[LDA] Mg2PtAg (space group P4/mmm) (remark: without LO-TO splitting): highest-frequency Γ mode without LO–TO splitting = 300 cm-1
[AM05] IrPdO2 (space group R-3m): near-Fermi-level density of states (DOS, window half-width ≈ 0.2 eV) = 0.289 states/eV per atom, average electron speed at the Fermi level = 3.194 10⁵ m/s
[r2SCAN] Rb2HgSe2 (space group I4/mmm): formation enthalpy = -1.00 eV per atom
[PET-MAD-S 1.6 (machine-learned potential)] ScYPt2 (space group P4/mmm): lowest optical phonon frequency at Γ (imaginary shown as negative) = 65.84 cm-1
[r²SCAN+D3(BJ)] zirconium trisulfide (space group P21/m), +0.75% uniaxial strain along [100]: strain energy per atom = 0.331 meV atom⁻¹, tension-positive uniaxial stress = 0.771 GPa
[HSEsol] Zn2GaPN4 (space group I-4): computed electronic band gap = 4.01 eV
[HSE06] Al2PtPd (space group P4/mmm): near-Fermi-level density of states (DOS, window half-width ≈ 0.2 eV) = 0.260 states/eV per atom, average electron speed at the Fermi level = 12.07 10⁵ m/s
[PBEsol] calcium magnesium oxide (space group P4/nmm): V/N = 12.6 A^3/atom
[LDA] WV2C2 (space group R-3m): near-Fermi-level density of states (DOS, window half-width ≈ 0.2 eV) = 0.712 states/eV per atom
[r2SCAN] Fe2NiSn (space group F-43m): theoretical density = 8.927 g/cm^3, average nearest-neighbor distance ⟨dNN⟩ = 2.594 angstrom, lattice parameter a = 5.992 angstrom, mean Sn-site bond distance (CN = 8) = 2.594 angstrom
[MACE-MPA-0 (machine-learned potential)] SrLaZnIn (space group F-43m): polycrystalline longitudinal sound velocity = 3.405 km s⁻¹, vt (polycrystal) = 1.943 km s⁻¹, Debye temperature from elastic wave velocities = 206.7 K
[PBEsol] W2ZnO4 (space group Fd-3m), -1.5% biaxial strain in the (111) plane (remark: without LO-TO splitting): highest-frequency Γ mode without LO–TO splitting = 756 cm-1